DFT results

According to r²SCAN shifted to the HSE06 gap, β-Rb2C2O4 has an energy at which direct absorption first reaches 1 per micrometre of 6.32 eV, a calculated blueshift of the absorption onset from the bandgap of 1.63 eV, an energy at which direct absorption first reaches 10 per micrometre of 6.52 eV, a direct optical absorption coefficient α at λ = 589 nm of 0.00 per μm and an ideal PCE at 0.5 μm absorber thickness (direct transitions only) of 0.0 %.
At the r²SCAN level, BaMg2NiZn (#123) shows a Mg quadrupolar coupling constant CQ (absolute value) of 16.0 MHz, a max. NQR freq. (Mg) of 4.74 MHz, a Vzz at the Ni nucleus of -1.06 ×10²¹ V/m², a nickel electric field gradient (EFG) asymmetry parameter of 0.00, a Ni quadrupolar coupling constant CQ (absolute value) of 4.14 MHz and a max. NQR freq. (Ni) of 2.07 MHz.
According to r²SCAN+rVV10, Li2SrSiTe4 (#121) has an elastic constant C11 of 56.1 GPa, an elastic constant C12 of 21.8 GPa, an elastic constant C13 of 21.4 GPa, an elastic constant C33 of 37.7 GPa, an elastic constant C44 of 17.1 GPa and an elastic constant C66 of 17.1 GPa.
According to r²SCAN, KTbCr2O8 (#19) has a bulk modulus B0 of 36 GPa.
At the r²SCAN level, La3Pd4Al2 (C2/m) (remark: metallic, and in good metals electrons carry most of the heat) shows a K/G of 3.83, a speed of sound (longitudinal) of 3.94 km s⁻¹, a transverse sound velocity of 1.74 km s⁻¹, an average speed of sound of 1.96 km s⁻¹, a θD of 207 K and a minimum lattice thermal conductivity of 0.52 W/m·K.
At the r²SCAN level, La3Pd12Sn (#123) shows an abs. cross section per particle volume (small sphere in water, 400–700 nm) of 12 μm²/μm³ and an abs. cross section per particle volume (small sphere in water, 700–1350 nm) of 5.2 μm²/μm³.
According to r²SCAN, phenakite-type Be2GeO4 has a cell volume per atom of 9.4 Å³ per atom.
According to r²SCAN+rVV10, C32H28Br2CuN4 (#2) has a C 2p orbital occupancy per atom of 2.8, a mean energy of the filled carbon 2p states measured from the valence band edge of -5.24 eV, a Br 4p orbital occupancy per atom of 5.6 and a mean energy of the filled bromine 4p states measured from the valence band edge of -1.23 eV.